DFT-r2SCAN gives the (001) orthorhombic Ba1 Cs1 Ge4 Sr2 surface (Pmmn, no. 59) a surface energy of 0.15 J/m2.

DFT-r2SCAN gives the (010) orthorhombic Ir1 Ru2 W1 surface (Ama2, no. 40) a surface energy of 2.93 J/m2.

DFT-r2SCAN predicts that the (11-20) surface of Zr5Si3C (P63/mcm) has a surface energy of 2.05 J/m2.

r²SCAN+U+rVV10 gives the (0001) rhombohedral Cu1 N4 Na3 O12 surface (R-3, no. 148) a surface energy of 0.33 J/m2.

DFT-r2SCAN gives the (001) surface of Cu21W11Se4S40 (P1) a surface energy of 0.47 J/m2.

r²SCAN+rVV10 gives the (100) cubic Ir1 P1 S1 surface (P213, no. 198) a surface energy of 1.96 J/m2.

DFT-r2SCAN gives the (3-1-24) rhombohedral La7 N14 Na1 Zr6 surface (R-3, no. 148) a surface energy of 0.83 J/m2.

DFT-r2SCAN predicts that the (10-11) hexagonal As1 C3 Zr4 surface (P63/mmc, no. 194) has a surface energy of 2.10 J/m2.